| formula | symmetry | system | theory | remark | result |
|---|---|---|---|---|---|
| Mg2FeIr5B2 | P4/mbm | (100) surface plane | r2SCAN | - | surface energy 2.38 J/m2 |
| LaGeO2N | C2/c | - | r2SCAN+rVV10 | - | hole self-trapping energy 0.48 eV; depth of the self-trapped hole's level 1.24 eV |
| Ni2GaSi | P4/mmm | - | r2SCAN | - | formation energy -0.37 eV/atom |
| CuNiP2O7 | C2 | - | r2SCAN+U | - | shear modulus 55 GPa; Young's modulus 146 GPa |
| Mg3CdV2F12 | Cmm2 | (100) surface plane | r2SCAN+U | - | ionization energy 4.59 eV |
| SnSb3S3Br5 | P1 | - | r2SCAN+rVV10 | - | volume 28.2 Å³/atom |
| Y3AlThGe3O14 | R-3m | (20-25) surface plane | r2SCAN | - | surface energy 1.30 J/m2 |
| Zr2W3Si | P63/mmc | - | r2SCAN | - | formation energy -0.29 eV/atom |
| Y2Te2S | R-3m | - | rev-vdW-DF2 | - | volume 29.8 Å³/atom |
| Ca3SnO3Te | Pmn21 | (010) surface plane | r2SCAN | - | surface energy 0.11 J/m2 |
| NiSnO3 | R-3 | - | HSE06 (on a learned potential's structures, which DFT didn't relax again where its forces were small, with any size correction from that potential's own relaxations, and in HSE06's lattice) | here with no correction for the supercell's size | migration barrier for O by vacancies along the easiest path, by HSE06 1.05 eV |
| SrHf(BO3)2 | R-3 | - | r2SCAN+rVV10 | - | density 5.31 g/cm³; energy above competing phases 2 meV/atom; cohesive energy 7.07 eV/atom |
| Sr16UTa6TcO24N8 | P2 | - | HSE06 | - | theoretical band gap 2.17 eV |
| Hf6C2N5 | C2/m | - | r2SCAN, at 300 K with vibrations | - | volume at 300 K with vibrations by r2SCAN 11.85 Å³ per atom |
| Ta2Co3Ga | P63/mmc | - | r2SCAN | - | bulk modulus 204 GPa |
| La3Y2Hf5N10 | C2/m | - | PBEsol | - | mean surface energy of the equilibrium shape 1.18 J/m²; share of the equilibrium shape on its main form of face 65 %; flatness of the equilibrium shape 1.08; elongation of the equilibrium shape 1.04; sphericity of the equilibrium shape 0.80; formation energy of a 5 nm particle -1.630 eV per atom |
| RhOsSbTeS2 | P21 | - | HSE06 | - | theoretical least direct gap 1.68 eV; theoretical band gap with spin-orbit coupling 1.12 eV |
| PtSi15O32 | C2 | - | r2SCAN0 | - | density 5.08 g/cm³; energy above competing phases 205 meV/atom |
| HgBeTe2 | P-42c | - | HSE06 | - | theoretical band gap 1.56 eV |
| Sc3Hf2TiC4 | P-3m1 | - | LDA | - | formation energy -0.73 eV/atom |
| Ba3PtZrSe2S4 | Cc | K(Ba) center | the study of a defect (r2SCAN, along one configuration coordinate) | - | room-temperature width of the acceptor's emission band 0.37 eV; defect's Huang-Rhys factor 15.2 |
| CsTa13GaTe4 | Pmmm | - | r2SCAN | - | bulk modulus 66 GPa |
| KBiTiO4 | P21/c | - | r2SCAN+rVV10 | or more | electron mass in the heaviest direction 50 mₑ; hole mass in the heaviest direction 50 mₑ |
| SrTi15C12O6 | P-31m | (0001) surface plane | r2SCAN | - | surface energy 0.90 J/m2 |